Simulation summary

formula, symmetry, case, theory, electronic density of states near the Fermi level (within about 0.4 eV) [states/eV per atom]
Pb2CdS2Se, "I4/mmm, No. 139", "gallium-for-lead substitution (Ga(Pb)), 1 out of 10", DFT-PBEsol, 0.157